DFT results

Crystal & Space group & Case & Functional & Remark & Surface formation energy [J/m²] \\
\hline
Mg15NbO48Si16(110) surface & Cm & - & r2SCAN meta-GGA & - & 0.95 \\
Sc2ON & R-3m & (10-17) surface & r2SCAN+rVV10 & - & 1.83 \\
Ba8Bi4O17(001) surface & Cm & - & r2SCAN meta-GGA & - & 0.64 \\
Ba2BiLaO6(111) surface & C2/m & - & r2SCAN+rVV10 & - & 1.08 \\
Sc5Sn(001) surface & Cmmm & - & r2SCAN meta-GGA & - & 1.16 \\
antiperovskite AuCa3N(110) surface & - & - & r2SCAN+rVV10 & - & 0.92 \\
Lu3ScS6 & R3 & (0001) surface & r2SCAN meta-GGA & - & 0.50 \\
Na2PdBr6 & P21/c & (10-1) surface & r2SCAN+rVV10 & - & 0.25 \\
Dy5Zn3(110) surface & P4/mmm & - & r2SCAN meta-GGA & - & 1.06 \\
Re4As5S4 & F-43m & (111) surface & r2SCAN+rVV10 & - & 1.15 \\
CaTiPd6 & P4/mmm & (112) surface & r2SCAN meta-GGA & - & 1.44 \\
NiO5Ti2(023) surface & Cmcm & - & r2SCAN meta-GGA & - & 0.87 \\
BaLaO & P4/nmm & (102) surface & r2SCAN+rVV10 & - & 0.52 \\
YMg4Cu & Cmmm & (100) surface & r2SCAN meta-GGA & - & 0.99 \\
Ag3Ge4InLa12S28(11-22) surface & P3 & - & r2SCAN meta-GGA & perhaps lowered by a distortion & 0.61 \\
Ga8IrSc2(113) surface & P4/mmm & - & r2SCAN meta-GGA & - & 1.05 \\
N36NiW17Zn18(0001) surface & P3m1 & spin-restricted & r2SCAN meta-GGA & - & 1.61 \\
Ni2In3 & P-3m1 & (02-21) surface, no spin & r2SCAN meta-GGA & - & 1.21 \\
V2Mo2O11 & R-3m & (01-12) surface & r2SCAN+U & perhaps lowered by a distortion & 0.09 \\
As2HgK4(10-11) surface & R-3m & - & r2SCAN+rVV10 & - & 0.26 \\
AuCu3-type Pd3Y(110) surface & - & - & r2SCAN meta-GGA & - & 1.63 \\
Br5Rb2Sb(111) surface & I4mm & - & r2SCAN+rVV10 & - & 0.20 \\
LiCa2Pd3 & R-3m & (20-25) surface & r2SCAN meta-GGA & - & 0.95 \\
Ag2Ga2S3Se(110) surface & C2 & - & r2SCAN+rVV10 & - & 0.57 \\